Simulation summary

Within r2SCAN+rVV10, one CO molecule in amorphous phase of TiSi$_2$O$_6$ (at one cell's bottleneck, in a ring of 3 Ti, 4 Si and 7 O atoms, centred 2.13 Å from the nearest atom of the undisturbed glass, closest contact C to O 2.46 Å) (remark: a learned potential made the glass) is found to have a site-to-site jump distance across the barrier of 5.9 Å, a max net atomic shift over the hop (glass atoms only) of 0.7 Å, an E$_m$ of that single hop from its higher-energy site (coarser settings) of 0.79 eV and a single-hop migration barrier from the deeper site (coarser settings) of 0.86 eV.